Computed values

lutetium orthovanadate (space group #15), La-for-Lu substitution, on 1 of 4 sublattice sites by vdW-DF-cx (remark: doubtful: it includes the strain energy of another functional's geometry) => ΔE<sub>sub</sub> 0.1 eV
Hf<sub>2</sub>AgCu (space group #99), Zn-for-Ag substitution, on 1 of 8 sublattice sites by r2SCAN+rVV10 => ΔE<sub>sub</sub> -0.1 eV
ZrNb<sub>2</sub>CrC<sub>4</sub> (space group #160), (11-20) slab, film thickness 7.9 Å by PET-OMat-S (machine-learned potential) => γ<sub>surf</sub> 2.4 J/m²
Heusler MnRu<sub>2</sub>Sn, (110) slab, film thickness 4.3 Å by SevenNet-0 (machine-learned potential) (remark: not the ground state) => γ<sub>surf</sub> 1.7 J/m²
Rh6Sn6SbS5 (space group P1), far pair by r2SCAN (remark: doubtful) => pair binding energy (negative = bound) -0.175 eV
Sr<sub>2</sub>Rh<sub>5</sub>Zn<sub>5</sub> (space group #47), neutral Zn vacancy (next to 4 Rh and 4 Zn), 24-atom simulation cell, with respect to the elemental phases by MACE-MPA-0 (machine-learned potential) => defect formation energy 1.6 eV
LaAu<sub>3</sub>Al<sub>3</sub> (space group #59), (100) slab, film thickness 8.8 Å by PBEsol => electron work function 4.1 eV
Ru<sub>4</sub>Co, slab model of the (0001) surface, around 11 Å thick, {111} surface in the parent cubic setting, substitutional Ir on the outermost Ru sites by HISS => theoretical band gap E<sub>g</sub> 0.0 eV
CdSnZnO3 (space group P21/m), Cu substituting for Zn, 1 in 4 by r2SCAN+D3(BJ) => ΔE<sub>sub</sub> 1.8 eV
ZrTa3Al2C2 (space group P3m1), (11-20) surface, 7.8 Å film by HSE06 (remark: doubtful: it includes the strain energy of another functional's geometry) => γ<sub>surf</sub> 2.8 J/m²
Ag<sub>4</sub>Al (space group #12), Zn-for-Ag substitution, on 1 of 24 sublattice sites by PBEsol => ΔE<sub>sub</sub> -0.1 eV
Ti<sub>2</sub>FeAl<sub>3</sub> (space group #194), (10-10) slab, film thickness 13.1 Å by r2SCAN => electronic DOS in a window of about ±0.2 eV centered on the Fermi energy 0.641 states/eV per atom, spin polarization around the Fermi energy -6.49 %, largest single-site spin moment (m<sub>max</sub>) 1.994 μB
Au<sub>3</sub>In (space group #59), (001) slab, film thickness 10.3 Å by HSE06 (remark: doubtful: it includes the strain energy of another functional's geometry) => γ<sub>surf</sub> 0.7 J/m²
LiH<sub>2</sub>SeI (space group #51), As-for-Se substitution, on 1 of 8 sublattice sites by HSE06 => theoretical E<sub>LUMO</sub> − E<sub>HOMO</sub> 2.112 eV, M<sub>tot</sub> per cell 1 μB
MgHOF (space group #62), N-for-O substitution, on 1 of 8 sublattice sites by r2SCAN => M<sub>tot</sub> per cell 1 μB, largest single-site spin moment (m<sub>max</sub>) 0.593 μB
Sc5GeS5 (space group C2/m) by r2SCAN => volumetric mass density 3.480 g/cm3, mean nearest-neighbor separation 2.597 Å, lattice constant a 11.77 Å, unit cell dimension b 5.259 Å, c lattice constant 7.435 Å, interaxial angle β in the conventional cell 108.4 °